According to ωB97M-V//ωB97X-D3(BJ), the dissociation of gaseous C2H3⁺ into C2H2 and H⁺ (parent molecule: vinyl radical) (remark: not checked against measurements) has a ΔE of dissociation at 0 K of 6.53 eV.
At the DFT (PBEsol) level, polar orthorhombic (Pca21) HfO2 with Gd on 12.5% of the cation sites and Ta on 12.5% of the cation sites (stress-free, one quasi-random Hf24Gd4Ta4O64 cell, uniform polarization reversal with oxygen crossing the cation planes, through Pbcm) (remark: not checked against measurements) shows an energy barrier to polarisation reversal, ΔEb of 142.1 meV per formula unit, an energy of the polarization-reversed state with respect to the starting state, for a fixed dopant arrangement of 0.5 meV per formula unit and a half of the polarisation reversal 2P_s along the c-axis of 67.4 μC/cm².
According to B2GP-PLYP-D3(BJ)//ωB97X-D3(BJ), dissociative electron capture by gaseous HO2 to give O2 + H⁻ (parent molecule: hydroperoxyl radical) (remark: not checked against measurements) has a thermochemical onset at 0 K of 1.35 eV.
According to rev-vdW-DF2, a 5-atom Ag cluster on a free monolayer of MoS2, with one top S in 16 missing (lowest form found, unreacted with the surface) (remark: the same calculation in r2SCAN+rVV10 missed its lab check; each separated part has a vacancy of its own) has a binding energy per atom relative to isolated adatoms (positive = bound) of -0.44 eV, an E_detach (one atom to an isolated adatom) of -0.49 eV and an energy cost of dividing into two surface-bound clusters with 3 and 2 atoms of 0.00 eV.
According to r2SCAN+rVV10, the (010) surface of NiSi (indexed in Pnma with b as the shortest axis), initially clean, following adsorption of 10.6 hydrogen atoms per nm² (1.13 nm² surface cell) (remark: a rebuilt layer, which a real surface needn't reach; the starting surface has a lower form) has a mean Bader charge before modification of surface Si bonded to 1 H of the added atoms of 0.29 e, an average Bader charge on surface Si atoms with 1 added H, after surface modification of 1.12 e, an average length of intact back bonds to Ni and Si before modification, for surface Si that bonds to 1 added H of 2.365 Å and a bond distance averaged over the intact back bonds from surface Si carrying 1 added H to its Ni and Si neighbors, after modification of 2.339 Å.
At the PBEsol on r2SCAN geometries level, the I2 stacking fault on (0001) in Re (P63/mmc) (remark: not checked against measurements) shows a fault energy per unit area of 221 mJ/m².
At the B2GP-PLYP-D3(BJ)//ωB97X-D3(BJ) level, electron-impact cracking of GaFBr2 gas to GaFBr⁺ + Br + 2e⁻ (remark: not checked against measurements) shows a thermochemical onset at 0 K of 11.91 eV.
At the transition-state theory on optB88-vdW//r2SCAN+rVV10 level, tricarbonyl(trimethylenemethane)ruthenium adsorbed on clean (0001) surface of cobalt (0.84 nm² supercell) (remark: not checked against measurements; the adsorbed molecule has a nearly broken bond) shows a molecular desorption activation energy from the local Arrhenius slope at 250 °C of 2.58 eV, a 150 °C rate constant for desorption as the intact molecule, as log10(k/s⁻¹) of -12.2, a 250 °C rate constant for desorption as the intact molecule, as log10(k/s⁻¹) of -6.3, a 350 °C rate constant for desorption as the intact molecule, as log10(k/s⁻¹) of -2.3 and a 450 °C rate constant for desorption as the intact molecule, as log10(k/s⁻¹) of 0.5.